First-principles data

[rev-vdW-DF2//r²SCAN+rVV10] fluorine-terminated m-HfO2(-111) with a F surface density of 18.3 nm⁻², ligand transfer F* + AlCl2(CH3) → Cl* + AlFCl(CH3), which hands Cl to a top Hf atom (originally bonded to 5 F and 3 O), 1.31 nm² surface cell (remark: not checked against measurements; other bonds change too; the starting site has a lower form; the surface is metastable, as it has a lower form): reaction energy from the deepest bound state found to the separated products = 1.75 eV
[r²SCAN+rVV10//rev-vdW-DF2] the reaction SiF3I* → SiF3* + I* on Si-terminated Mo5Si3(110) (remark: not checked against measurements): ΔrE for separately adsorbed species = -1.91 eV
[r²SCAN+rVV10//rev-vdW-DF2] decomposition of adsorbed CH3C(C)CH to adsorbed CH3CC and adsorbed CH on Al/Ru-terminated RuAl(110) (remark: not checked against measurements; the slab's lower magnetic state isn't used): ΔrE for separately adsorbed species = -0.44 eV
[RPBE//rev-vdW-DF2] the reaction Si2H6* → 2 SiH3* on Si-terminated tetragonal MoSi2(112) precovered with 6.5 Br per nm², 1.24 nm² cell (remark: not checked against measurements; the surface itself rearranges; the layer rearranges into a higher form than its reference, and a lower one may exist; the layer has a lower arrangement that the search missed): ΔrE for separately adsorbed species = 1.15 eV
[optB88-vdW//rev-vdW-DF2] reaction between surface-bound Ta(CH3)3(NH2)Cl2 and one hydrogen adatom to give Ta(CH3)2(NH2)Cl2 and CH4, both adsorbed, on the N-terminated (10-11) face of epsilon-phase TaN (remark: this method puts whole depositions too far uphill; a bond is so stretched that an adsorbate may be little more than its pieces; a pose with a barely broken bond is lower): ΔrE for separately adsorbed species = -1.21 eV
[optB88-vdW//rev-vdW-DF2] CH3CH2CH2* → CH3CHCH2* + H* on D0₂₃-ZrAl3(110), Al-terminated (remark: not checked against measurements): ΔrE for separately adsorbed species = 0.09 eV
[rev-vdW-DF2 on r²SCAN+rVV10 geometries] porous low-k organosilicate glass (SiCOH) with two methyl groups per three Si atoms (simulated as Si27C18O45H54), reaction Si-O + CH3OH → Si-OCH3 + H-O of one molecule with one Si-O bond, one typical bond, r = 1.62 Å, θ(Si–O–Si) = 150°, nearest neighbors of attacked Si: 3 O and 1 C, of leaving O: 2 Si (remark: the same calculation in r2SCAN+rVV10 missed its lab check on reaction energies; the glass is a bond-switching model): reaction energy relative to the gas-phase molecule and the pristine glass (negative = exothermic) = 0.17 eV
[ωB97M-V//r²SCAN+rVV10] (-111) face of β-ZrF4, ligand transfer F* + Zn(C2H5)2 → C2H5* + ZnF(C2H5), which hands C2H5 to a top Zr atom (originally bonded to 6 F), 1.80 nm² surface cell (remark: not checked against measurements; the product has a lower form): ΔE_rxn (separated reactants → separated products) = 1.93 eV, E_des(product) = 2.24 eV